{"formula": "AbbA AbbA-stacked parallel bilayer GaSe", "case": "under a vertical pressure of 2 GPa, sites lettered from the bottom, anions in capitals", "xc": "LDA", "remark": "not checked against measurements", "energy or enthalpy relative to AbbA BccB stacking [meV per unit cell]": 160.53, "interlayer distance between facing atomic planes [Å]": 3.501}